{"compound": "cobalt tetraborate (CoB4O7)", "space_group": "#63", "system": "ferromagnetically ordered", "method": "r²SCAN", "magnetic moment [μB per atom]": 0.25}
{"compound": "Ba2Nb5O9", "space_group": "P4/mmm", "system": "+2% biaxial strain in the (001) plane", "method": "HSE06", "density of states within about 0.4 eV of the Fermi level [states/eV per atom]": 0.121, "energy relative to the unstrained cell [meV/atom]": 14.04, "mean in-plane stress, positive in tension [GPa]": 8.196}
{"compound": "TaCoNiAl5", "space_group": "#25", "method": "MACE-MPA-0 (machine-learned potential)", "formation energy [eV per atom]": -0.34}
{"compound": "HfSiO4", "space_group": "I41/amd", "system": "+1% uniaxial strain along [001], other dimensions held", "method": "GAM", "remark": "doubtful", "electron effective mass [electron masses]": 3.55}
{"compound": "CsTlNaYCl6", "space_group": "#216", "method": "r²SCAN", "volume [Å³ per atom]": 30.0}
{"compound": "In3PBi2", "space_group": "#123", "method": "OFR2", "density of states within about 0.2 eV of the Fermi level [states/eV per atom]": 0.530}
{"compound": "Cu4CdHgSn2Te8", "space_group": "#38", "system": "pressure: 4 GPa", "method": "r²SCAN", "longest distance from Cu to its first shell of neighbours [Å]": 2.524, "change in volume [%]": -6.724}
{"compound": "α-MoB2", "space_group": "P6/mmm", "method": "r²SCAN", "lattice constant a [Å]": 3.017, "lattice constant c [Å]": 3.324, "density [g/cm³]": 7.451, "mean distance to the nearest neighbour [Å]": 1.964, "shortest distance from B to its first shell of neighbours [Å]": 1.742, "longest distance from B to its first shell of neighbours [Å]": 1.742, "measured": "a = 3.05, c = 3.113 Å (AlB2 type, high-temperature form), density 7.78 g/cm³ (hexagonal, theoretical density)"}
{"compound": "Ti2Al2C3", "space_group": "#12", "system": "using the Hf2Al2C3 cell parameters", "method": "r²SCAN", "density of states within about 0.2 eV of the Fermi level [states/eV per atom]": 0.471}
{"compound": "CdIn2SiO6", "space_group": "#146", "system": "+1.5% [0001] uniaxial strain", "method": "HSE06", "calculated smallest direct gap [eV]": 2.920}
{"compound": "Mo6AlSi", "space_group": "P4/mmm", "method": "WC", "density of states within about 0.2 eV of the Fermi level [states/eV per atom]": 0.853}
{"compound": "CrRh2Pb", "space_group": "#139", "system": "(001) biaxial strain, ε = +1%", "method": "PBEsol", "calculated band gap [eV]": 0.00}
{"compound": "monoclinic arsenic telluride", "method": "HSEsol", "calculated band gap [eV]": 0.73, "measured": "band gap 1.0 eV (298 K)"}
{"compound": "Ta4Nb3W", "space_group": "P4/mmm", "method": "r²SCAN-L", "density of states within about 0.2 eV of the Fermi level [states/eV per atom]": 1.292}
{"compound": "Al2GaTe3", "space_group": "#12", "method": "LDA", "calculated smallest direct gap [eV]": 1.307}
{"compound": "MgCd2Cl6", "space_group": "C2/m", "method": "r²SCAN", "mean electronic relative permittivity": 3.103, "long-wavelength refractive index (mean over directions)": 1.762}
{"compound": "ZnCu7", "space_group": "#225", "method": "r²SCAN", "volume [Å³ per atom]": 11.8}
{"compound": "CClF3", "space_group": "Cmc21", "method": "HSE06+D3", "remark": "doubtful: two programs disagree under rev-vdW-DF2", "volume [Å³ per atom]": 16.9}
{"compound": "AlB2-type tantalum diboride", "system": "+2.4% [11-20] uniaxial strain", "method": "PET-MAD-S 1.6 (machine-learned potential)", "energy relative to the unstrained cell [meV/atom]": 6.688, "uniaxial stress, positive in tension [GPa]": 9.733}
{"compound": "Ta7Ni", "space_group": "#139", "method": "r²SCAN", "remark": "doubtful: two programs disagree under PBEsol", "refractive index at 589 nm": 2.739, "extinction coefficient at 589 nm": 3.970}
{"compound": "Co2NiGa3", "space_group": "#123", "method": "OFR2", "calculated band gap [eV]": 0.00}
{"compound": "FrCs3H4O4", "space_group": "#1", "system": "ordering with P1 symmetry, 40% of pairs unlike", "method": "PBEsol0", "calculated band gap [eV]": 5.56}
{"compound": "strontium pyrovanadate (Sr2V2O7)", "space_group": "#63", "system": "using the Sr2Ta2O7 cell parameters", "method": "PBEsol", "remark": "doubtful", "hole mass (harmonic mean over directions) [m_e]": 3.013}
{"compound": "MgTiFe4", "space_group": "#216", "system": "+1% [111] uniaxial strain", "method": "PBEsol+DMFT", "largest lasting moment of a d shell in the paramagnet [μB]": 0.911, "largest instantaneous moment of a d shell [μB]": 1.966, "mass enhancement of the quasiparticles": 2.252}